Crystal; Space group; System; Functional; Theoretical band gap [eV]; lab value
ordered SnS0.5Se0.5; R-3m; (10-10) in-plane biaxial strain of -1%; TPSS; 0.00; -
B1 MgSe; -; -; DFT-LDA; 1.67; MgSe (zinc blende, F-43m): band gap = 4.05 eV (300 K)
ordered ZnS0.75Se0.25; P3m1; -; GLLB-SC; 2.90; -
TiSiO4; Cmmm; (001) in-plane biaxial strain of -1%; HSE; 2.67; -